Computed values

r2SCAN+rVV10 predicts that SnHPO3 [Cc] has an average QTAIM charge of Sn of 1.51 e, an average QTAIM charge of H of -0.59 e, an average QTAIM charge of P of 3.67 e and an average QTAIM charge of O of -1.53 e.
r2SCAN predicts that Tl2Cd3F8 [C2/m] has an average QTAIM charge of Tl of 0.90 e, an average QTAIM charge of Cd of 1.48 e and an average QTAIM charge of F of -0.78 e.
r2SCAN+rVV10 predicts that Tl4PaU3S12 [Im-3m] has an average QTAIM charge of Tl of 0.72 e, an average QTAIM charge of Pa of 2.34 e, an average QTAIM charge of U of 2.17 e and an average QTAIM charge of S of -0.98 e.
r2SCAN gives CaMgSnF6 [P312] an average QTAIM charge of Ca of 1.67 e, an average QTAIM charge of Mg of 1.79 e, an average QTAIM charge of Sn of 1.69 e and an average QTAIM charge of F of -0.86 e.
r2SCAN predicts that YZrP2 [R-3m] has an average QTAIM charge of Y of 1.78 e, an average QTAIM charge of Zr of 1.82 e and an average QTAIM charge of P of -1.80 e.
r2SCAN+rVV10 predicts that Mn3Sb4(N2H4)2(OH)2S8 [P-1] has an average QTAIM charge of Mn of 1.43 e, an average QTAIM charge of Sb of 1.22 e, an average QTAIM charge of O of -1.34 e, an average QTAIM charge of N of -0.81 e, an average QTAIM charge of H of 0.44 e and an average QTAIM charge of S of -0.96 e.
r2SCAN+U predicts that β-quartz-type FePO4 has an average QTAIM charge of Fe of 2.00 e, an average QTAIM charge of P of 3.92 e and an average QTAIM charge of O of -1.48 e.
r2SCAN predicts that TiNb3Ir4 [P4/mmm] has an average QTAIM charge of Ti of 1.56 e, an average QTAIM charge of Nb of 1.23 e and an average QTAIM charge of Ir of -1.31 e.
r2SCAN gives CaCuRhF6 [P42nm] an average QTAIM charge of Ca of 1.69 e, an average QTAIM charge of Cu of 1.04 e, an average QTAIM charge of Rh of 1.55 e and an average QTAIM charge of F of -0.71 e.
r2SCAN gives Hf3Pd4 [R-3] an average QTAIM charge of Hf of 1.74 e and an average QTAIM charge of Pd of -1.31 e.
r2SCAN gives ScMgAu6 [C2/m] an average QTAIM charge of Sc of 1.72 e, an average QTAIM charge of Mg of 1.65 e and an average QTAIM charge of Au of -0.56 e.
r2SCAN+rVV10 predicts that C12H12N2 [P-1] has an average QTAIM charge of C of 0.13 e, an average QTAIM charge of H of 0.09 e and an average QTAIM charge of N of -1.31 e.
r2SCAN gives FeCoPt2 [I4/mmm] an average QTAIM charge of Fe of 0.87 e, an average QTAIM charge of Co of 0.51 e and an average QTAIM charge of Pt of -0.69 e.
r2SCAN predicts that Ce3Nd4PmN8 [R-3m] has an average QTAIM charge of Ce of 1.85 e, an average QTAIM charge of Nd of 1.77 e, an average QTAIM charge of Pm of 1.80 e and an average QTAIM charge of N of -1.80 e.
r2SCAN+rVV10 gives K3Pa3PuSe8 [R-3m] an average QTAIM charge of K of 0.80 e, an average QTAIM charge of Pa of 1.98 e, an average QTAIM charge of Pu of 1.61 e and an average QTAIM charge of Se of -1.25 e.
r2SCAN+rVV10 gives BaZn3Sb3 [P63/m] an average QTAIM charge of Ba of 1.30 e, an average QTAIM charge of Zn of 0.22 e and an average QTAIM charge of Sb of -0.65 e.
r2SCAN+rVV10 predicts that Ni2MnSe3 [P21/m] has an average QTAIM charge of Ni of 0.30 e, an average QTAIM charge of Mn of 1.04 e and an average QTAIM charge of Se of -0.55 e.
r2SCAN predicts that Sc2HfIr [Cmcm] has an average QTAIM charge of Sc of 1.38 e, an average QTAIM charge of Hf of 0.12 e and an average QTAIM charge of Ir of -2.89 e.
r2SCAN gives Sr2WN3 [C2/c] an average QTAIM charge of Sr of 1.48 e, an average QTAIM charge of W of 1.95 e and an average QTAIM charge of N of -1.63 e.
r2SCAN gives Li2DyYS4 [P2/m] an average QTAIM charge of Li of 0.91 e, an average QTAIM charge of Dy of 1.95 e, an average QTAIM charge of Y of 2.02 e and an average QTAIM charge of S of -1.45 e.
r2SCAN gives SmIr2Si2 [I4/mmm] an average QTAIM charge of Sm of 1.65 e, an average QTAIM charge of Ir of -1.56 e and an average QTAIM charge of Si of 0.73 e.
r2SCAN predicts that pyrochlore Sm2Tc2O7 has an average QTAIM charge of Sm of 2.22 e, an average QTAIM charge of Tc of 2.14 e and an average QTAIM charge of O of -1.25 e.
r2SCAN predicts that Zr3Al3Si2 [P-62m] has an average QTAIM charge of Zr of 1.27 e, an average QTAIM charge of Al of 0.32 e and an average QTAIM charge of Si of -2.39 e.
r2SCAN predicts that Ti2Se3 [R-3] has an average QTAIM charge of Ti of 1.57 e and an average QTAIM charge of Se of -1.05 e.